DFT results

wurtzite GaN (No. 186), substitutional Ca impurity at the Ga site paired with a substitutional As impurity at the N site (Ca_Ga–As_N) | r2SCAN (remark: As_N–Ca_Ga can rearrange into a lower defect) | trap level Et − Ev (3+/2+): -0.25 eV | trap level Et − Ev (2+/1+): 0.04 eV | trap level Et − Ev (1+/0): 0.09 eV | trap level Et − Ev (0/1−): 0.82 eV
HgZnS2 (P-4m2), S on Zn's site, in the growth that favours it most | r2SCAN with HSE06 band edges | E_f(q = +2, EF = E_VBM): 0.99 eV | E_f(q = +1, EF = E_VBM): 1.16 eV | E_f(q = 0, EF = E_VBM): 1.80 eV | E_f(q = -1, EF = E_VBM): 3.22 eV | E_f(q = -2, EF = E_VBM): 4.67 eV
α-Ca(BH4)2 (Fddd), (011) surface, ending in B over 3 H, from the bulk band edges | HSE06 | EA: 2.63 eV
Zn₀.₆₃₆Cd₀.₃₆₄S (No. 216), disordered solid solution | HSE06 | bandgap calculated with spin–orbit coupling (SOC): 2.74 eV | calculated band gap bowing parameter: 0.66 eV